Calculated properties

compound	space group	system	functional	remark	result
InGaZnO$_{4}$ (IGZO)	P2/m, No. 10	Zn antisite on the Ga site adjacent to substitutional Sn on the Ga site, cation-ordered structure, total magnetic moment 1 μB for q = +1 and 0 μB for q = 0	HISS	this method missed its lab check	(0/+) thermodynamic transition level above the valence band edge 0.71 eV; (0/+) thermodynamic transition level below the conduction band edge 3.33 eV
α-quartz SiO2	P3221	P on Si's site next to interstitial O, net spin 1 μB at charge 0 and 0 μB at charge -1, in a metastable form at charge -1	r2SCAN	this method missed its lab check	(-/0) thermodynamic transition level above the valence band edge 2.95 eV; (-/0) thermodynamic transition level below the conduction band edge 3.66 eV
sphalerite (zinc sulphide)	-	S antisite on the Zn site, minimum-energy configuration at every charge state	DD-r2SCAN	not checked against measurements	(0/+) thermodynamic transition level above the valence band edge 0.90 eV; dε(+1/0)/dP, referenced to the VBM -34 meV/GPa; ∂(E$_{CBM}$ − ε(+1/0))/∂P 95 meV/GPa
rhombohedral perovskite LAO	-	substitutional B on the La site	r2SCAN with HSE06 band edges + a polaron self-interaction correction	r2SCAN misplaces the host's 4f levels; a lower state may be missing; the host's gap may be too narrow	(0/+) thermodynamic transition level above the valence band edge 0.70 eV; (0/+) thermodynamic transition level below the conduction band edge 4.62 eV
monoclinic zirconium dioxide	P2$_{1}$/c, No. 14	substitutional La on the Zr site, total magnetic moment 1 μB for q = 0 and 0 μB for q = -1	DD-r2SCAN	the same atoms are lower as another defect	(-/0) thermodynamic transition level above the valence band edge 1.14 eV; (-/0) thermodynamic transition level below the conduction band edge 4.87 eV
MgSe$_{4}$Zn$_{3}$	P$\bar{4}$3m, No. 215	substitutional Pt on the Zn site, ordered alloy	G0W0@r2SCAN + r2SCAN relaxation energies	spin-orbit coupling matters here, and is left out; less sure for a partly filled d or f shell; a charge may not be stable; the host's gap may be too narrow; not converged with the cell's size; not checked against measurements	(2-/-) thermodynamic transition level above the valence band edge 2.57 eV
galena (PbS)	Fm-3m	Li on Pb's site	r2SCAN+rVV10 with HSE06 band edges + a hydrogenic model with r2SCAN's band mass	spin-orbit coupling matters here, and is left out; this method missed its lab check	(-/0) thermodynamic transition level above the valence band edge 0.00 eV; (-/0) thermodynamic transition level below the conduction band edge 0.80 eV
Al$_{3}$N$_{4}$Y	Cm, No. 8	substitutional Pt on the Y site, ordered alloy	r2SCAN with HSE06 band edges	spin-orbit coupling matters here, and is left out; less sure for a partly filled d or f shell; the host's gap may be too narrow	(+/2+) thermodynamic transition level above the valence band edge 0.77 eV; (+/2+) thermodynamic transition level below the conduction band edge 2.94 eV; (0/+) thermodynamic transition level above the valence band edge 1.56 eV; (0/+) thermodynamic transition level below the conduction band edge 2.15 eV; (-/0) thermodynamic transition level above the valence band edge 2.19 eV; (-/0) thermodynamic transition level below the conduction band edge 1.52 eV
α-aluminum oxide	-	substitutional C on the Al site, total magnetic moment 2 μB for q = +3 and 1 μB for q = +2	HISS	this method missed its lab check	(2+/3+) thermodynamic transition level above the valence band edge 0.76 eV; (2+/3+) thermodynamic transition level below the conduction band edge 8.69 eV
wurtzite zinc(II) oxide	-	substitutional Se on the O site, total magnetic moment 1 μB for q = +1 and 0 μB for q = 0	HISS	this method missed its lab check	(0/+) thermodynamic transition level above the valence band edge 0.69 eV; (0/+) thermodynamic transition level below the conduction band edge 2.77 eV
Bi$_{3}$SbTe$_{6}$	R$\bar{3}$m, No. 166	Li interstitial, ordered alloy	DD-RSH-CAM + a hydrogenic model with r2SCAN's band mass	a lower state may be missing; spin-orbit coupling matters here, and is left out; this method missed its lab check	(0/+) thermodynamic transition level above the valence band edge 0.56 eV; (0/+) thermodynamic transition level below the conduction band edge 0.00 eV
Al$_{7}$GaN$_{8}$	Cm, No. 8	substitutional Mn on the Ga site, ordered alloy	r2SCAN with HSE06 band edges	less sure for a partly filled d or f shell; the host's gap may be too narrow; this method missed its lab check	(+/2+) thermodynamic transition level above the valence band edge 1.15 eV; (+/2+) thermodynamic transition level below the conduction band edge 4.08 eV; (0/+) thermodynamic transition level above the valence band edge 1.75 eV; (0/+) thermodynamic transition level below the conduction band edge 3.48 eV; (-/0) thermodynamic transition level above the valence band edge 2.63 eV; (-/0) thermodynamic transition level below the conduction band edge 2.60 eV
baddeleyite-type hafnia	-	W interstitial, total magnetic moment 1 μB for q = +1 and 0 μB for q = 0	r2SCAN	the spin is unsure; this method missed its lab check	(0/+) thermodynamic transition level above the valence band edge 3.65 eV; (0/+) thermodynamic transition level below the conduction band edge 0.94 eV
wurtzite gallium(III) nitride	-	substitutional Ge on the Ga site adjacent to substitutional F on the N site, total magnetic moment 0 μB for q = +3 and 1 μB for q = +2	HSE06	one charge is never the lowest (negative U); the pair isn't bound at some charges	(2+/3+) thermodynamic transition level above the valence band edge 1.53 eV; (2+/3+) thermodynamic transition level below the conduction band edge 1.68 eV
zinc-blende ZnSe	F-43m	interstitial Pt	HSE06	a lower state may be missing; spin-orbit coupling matters here, and is left out; less sure for a partly filled d or f shell; a charge may not be stable; the host's gap may be too narrow; this method missed its lab check	(+/2+) thermodynamic transition level above the valence band edge 0.40 eV; (+/2+) thermodynamic transition level below the conduction band edge 2.02 eV; (0/+) thermodynamic transition level above the valence band edge 0.56 eV; (0/+) thermodynamic transition level below the conduction band edge 1.86 eV
Dy$_{2}$O$_{3}$ (dysprosia)	Ia$\bar{3}$, No. 206	Ni interstitial	HSE06	a lower state may be missing; less sure for a partly filled d or f shell; the host's gap may be too narrow; this method missed its lab check	(+/2+) thermodynamic transition level above the valence band edge 2.75 eV; (+/2+) thermodynamic transition level below the conduction band edge 2.71 eV; (0/+) thermodynamic transition level above the valence band edge 3.82 eV; (0/+) thermodynamic transition level below the conduction band edge 1.64 eV
MgSe$_{2}$Zn	P$\bar{4}$m2, No. 115	substitutional Sr on the Zn site, ordered alloy	r2SCAN+rVV10 with HSE06 band edges + a polaron self-interaction correction	a charge may not be stable; the host's gap may be too narrow	(0/+) thermodynamic transition level above the valence band edge 0.10 eV; (0/+) thermodynamic transition level below the conduction band edge 2.84 eV
rutile MgF2	P42/mnm	Rh on Mg's site	HSE06	less sure for a partly filled d or f shell; the host's gap may be too narrow	(0/+) thermodynamic transition level above the valence band edge 4.65 eV; (0/+) thermodynamic transition level below the conduction band edge 4.82 eV; (-/0) thermodynamic transition level above the valence band edge 6.68 eV; (-/0) thermodynamic transition level below the conduction band edge 2.78 eV
argutite (germania)	-	substitutional Mn on the Ge site, total magnetic moment 3 μB for q = 0 and 4 μB for q = -1	HISS	this method missed its lab check	(-/0) thermodynamic transition level above the valence band edge 2.65 eV; (-/0) thermodynamic transition level below the conduction band edge 2.39 eV
Si$_{2}$CN$_{4}$ (silicon carbodiimide nitride)	Aea2, No. 41	substitutional W on the C site	G0W0@r2SCAN + r2SCAN relaxation energies	spin-orbit coupling matters here, and is left out; less sure for a partly filled d or f shell; the host's gap may be too narrow; not converged with the cell's size; not checked against measurements	(+/2+) thermodynamic transition level above the valence band edge 2.36 eV; (0/+) thermodynamic transition level above the valence band edge 2.96 eV; (-/0) thermodynamic transition level above the valence band edge 3.65 eV; (2-/-) thermodynamic transition level above the valence band edge 4.47 eV
diamond-cubic Ge	Fd-3m	Al on Ge's site next to S on Ge's site, in its lowest form at each charge	r2SCAN	-	(0/+) thermodynamic transition level above the valence band edge 0.20 eV; dε(+1/0)/dP, referenced to the VBM 18 meV/GPa; ∂(E$_{CBM}$ − ε(+1/0))/∂P 29 meV/GPa
wurtzite AlN	P63mc	Ca on Al's site next to a vacancy of N, net spin 0 μB at charge 0 and 1 μB at charge -1	HSE06	-	(-/0) thermodynamic transition level above the valence band edge 4.60 eV; (-/0) thermodynamic transition level below the conduction band edge 0.99 eV
V_Se–S_Se vacancy–substitution complex, coplanar, in isolated monolayer 2H-WSe$_{2}$	-	-	rev-vdW-DF2	such values missed their lab check	(-/0) thermodynamic transition level above the valence band edge 1.48 eV; (-/0) thermodynamic transition level below the conduction band edge 0.12 eV; (0/-1) charge transition level relative to the vacuum level -3.83 eV
BiSbTe$_{3}$	P2/m, No. 10	substitutional Ge on the Bi site, ordered alloy	HSE06 + a hydrogenic model with r2SCAN's band mass	an unsure finite-size correction; spin-orbit coupling matters here, and is left out; this method missed its lab check	(-/0) thermodynamic transition level above the valence band edge 0.00 eV; (-/0) thermodynamic transition level below the conduction band edge 0.63 eV